Simulation summary

Calculations on Bi on Si's site in β-Si3N4 in P63/m (net spin 1 μB at charge 0 and 0 μB at charge -1, in a metastable form at charge 0) with DFT-HSE06 (remark: it has rearranged away from the named sites; one charge is never the lowest (negative U); such barriers missed their lab check, and real ones can be far lower) yield a classical electron capture barrier at charge 0 from the configuration coordinate diagram of 2.38 eV and a Marcus-theory energy barrier to hole capture, initial charge -1 of 0.18 eV.
Calculations on Co_4/CH$_{3}$–Si(111) (one CH$_{3}$ on each top-layer Si atom) (lowest heaped or upright form) with r2SCAN+rVV10 (remark: may include a change of the surface itself; an atom lies within the surface) yield a smallest Co-Co separation within the cluster of 2.38 angstrom, a d$_{min}$ to surface H of 1.76 angstrom, a total Hirshfeld spin moment of the cluster of 3.7 μB and an E$_{adh}$ (vs. isolated cluster at its as-adsorbed geometry, positive if bound) of 6.63 eV.
With DFT-HSE06, we obtain for the Cl_O defect in a-In-Ga-Zn-O with a cation ratio of In:Ga:Zn = 3:2:1 (at an O site originally bonded to Ga at 1.84 Å, In at 2.08 Å, In at 2.11 Å) (remark: a learned potential made the glass; not checked against measurements; one site in one model; the ion has left its site, so it's more like an interstitial near a neutral vacancy) a transition level ε(-/+) measured down from the CBM of -1.13 eV.
With r2SCAN ΔSCF on r2SCAN+rVV10 geometries, we obtain for an O atom (in C2H5O; bonded to C, and to Ga of the surface) of reacted EtOH (split into C2H5O (on Ga) and H (on N)) on bare GaN (10$\bar{1}$0) substrate (coverage 1.01 per nm²) (remark: its lab check passed, but had no case like this; other products may be lower) an O 1s core ionization energy (relative to the vacuum level of the surface with no adsorbate, calibrated using one experimental peak) of 535.38 eV.
Calculations on the surface reaction CH$_{3}$NC(CH$_{3}$)NCH$_{2}$(ads) + O(ads) → CH$_{3}$NC(CH$_{3}$)NCH(ads) + OH(ads) on Ru(10$\bar{1}$5) with harmonic transition-state theory on r2SCAN+rVV10//rev-vdW-DF2 (remark: the same calculation in rev-vdW-DF2 missed its lab check on barriers) yield a log10 of the site-normalized forward rate constant in s⁻¹ at unit coverages, 200 °C of -4.9, a log10 of the site-normalized forward rate constant in s⁻¹ at unit coverages, 300 °C of -1.8, a log10 of the site-normalized forward rate constant in s⁻¹ at unit coverages, 400 °C of 0.4 and a common logarithm of the rate constant of the back reaction in s⁻¹ per site, at 300 °C and unit coverages of 1.1.
Calculations on the reaction Mo((CH3)3CN)(N(CH3)2)2* → Mo((CH3)3CN)(N(CH3)2)* + N(CH3)2* on Mo(321) with r2SCAN+rVV10//rev-vdW-DF2 (remark: the same calculation in rev-vdW-DF2 missed its lab check) yield an activation barrier relative to the adsorbed reactant of 0.27 eV.
With scalar-relativistic PBE0, we obtain for a two-atom system of uncharged Tc and La in free space (lowest electronic state found, head-on collision, by centre-of-mass energy) (remark: not checked against measurements) a distance of closest approach at 1 eV of 1.729 angstrom, a distance of closest approach at 3 eV of 1.682 angstrom, a distance of closest approach at 10 eV of 1.573 angstrom, a distance of closest approach at 30 eV of 1.413 angstrom, a distance of closest approach at 100 eV of 1.190 angstrom and a distance of closest approach at 300 eV of 0.965 angstrom.
Calculations on interstitial nitrogen in w-AlN (charge -3) with DFT-r2SCAN (remark: such values missed their lab check) yield an initial-state N 1s core-level binding energy shift relative to the pristine crystal for an atom 3.5 Å from the defect center of -0.87 eV and an initial-state N 1s core-level binding-energy shift relative to the perfect crystal, averaged over 2 atoms 3.8 Å from the defect center of -1.99 eV.
Calculations on selenium-site fluorine in wurtzite CdSe (in the growth that favours it most, with chemical potentials relative to the elements of -3.8 eV for F and -1.45 eV for Se) with r2SCAN+rVV10 with HSE06 band edges + a hydrogenic model with r2SCAN's band mass (remark: not checked against measurements) yield a ΔE$_{f}$(q = 0) with the Fermi energy at the VBM of 1.46 eV.
With LAK on r2SCAN geometries, we obtain for an O atom (bonded to 2 In, 1 Ga and 1 Zn; 3.47 Å from the defect) at interstitial H (charge +1; as a hydroxyl; nearest metals Ga at 2.4 Å, Ga at 2.7 Å, Zn at 2.7 Å, Ga at 2.8 Å and Ga at 3.2 Å) in InGaZnO$_{4}$ (amorphous) (remark: such values missed their lab check; a learned potential made the glass; includes a lasting rearrangement of the glass; the sign means little, as η is near 1) a ¹⁷O quadrupolar coupling constant C_Q of 3.95 MHz.
With PBE0-D3(BJ), we obtain for gaseous Cu(acac)(PMe3) (acac: acetylacetonato) a R(Cu-O), central atom-ligand of 1.961 angstrom, a R(Cu-P), central atom-ligand of 2.122 angstrom, a q$_{IAO}$ of the central Cu of 0.63 e and a net atomic charge of the central copper atom by Bader partitioning of 0.54 e.
Calculations on a single Ne atom on a pristine freestanding hexagonal SiO$_{2}$ bilayer (at the transition state for passing through) with r2SCAN+rVV10 yield a vertical distance from the central plane of the sheet of 2.10 angstrom, a Bader effective charge of Ne of -0.03 e, a shortest distance between the guest Ne and the O atoms of the sheet of 2.65 angstrom, a shortest distance between the guest Ne and the Si atoms of the sheet of 3.08 angstrom, a hole enlargement (displacement away from the guest in the sheet plane, averaged over the nearest atoms) of 0.02 angstrom and a maximum displacement d$_{max}$ of any atom in the sheet of 0.04 angstrom.
With scalar-relativistic r2SCAN, we obtain for a two-atom system of uncharged He and Rb in free space (lowest electronic state found, spin-unrestricted) a number of spin-up minus spin-down electrons with the atoms 2.2 Å apart of 1, a number of spin-up minus spin-down electrons with the atoms 2.4 Å apart of 1, a number of spin-up minus spin-down electrons with the atoms 2.6 Å apart of 1, a number of spin-up minus spin-down electrons with the atoms 2.8 Å apart of 1, a number of spin-up minus spin-down electrons with the atoms 3 Å apart of 1 and a number of spin-up minus spin-down electrons with the atoms 3.25 Å apart of 1.
With CCSD(T)//ωB97X-D3(BJ), we obtain for the gas-phase ion-pair formation e⁻ + ZnHMe → ZnH⁺ + CH3⁻ + e⁻ (remark: not checked against measurements) an E$_{th}$ (thermochemical, 0 K) of 10.99 eV.
Calculations on an N atom (bonded to 2 C and Zr, and to Ti of the surface; N-C 1.46 Å, N-Zr 2.20 Å, N-surface Ti 2.27 Å) of intact adsorbed ZrCp(NMe2)3 on bare TiN (100) substrate (coverage 0.86 per nm²) with r2SCAN ΔSCF on r2SCAN+rVV10 geometries (remark: not checked against measurements) yield a N 1s binding energy shift relative to N bonded to 2 C and Zr in gas-phase CpZr(NMe2)3, with the work function of the adsorbate-free surface added of -0.90 eV, an initial-state part of the N 1s shift (relative to N bonded to 2 C and Zr in gaseous ZrCp(NMe2)3, after adding the adsorbate-free surface's work function) of 1.06 eV and a final-state (screening) part of the N 1s shift (relative to N bonded to 2 C and Zr in gaseous ZrCp(NMe2)3, after adding the adsorbate-free surface's work function) of -1.96 eV.
Calculations on the surface reaction CHCHCO(ads) + O(ads) → CCHCO(ads) + OH(ads) on Ni(111) with rev-vdW-DF2 (remark: this method missed its lab check) yield an energy barrier measured from the isolated adsorbed reactants of 1.35 eV.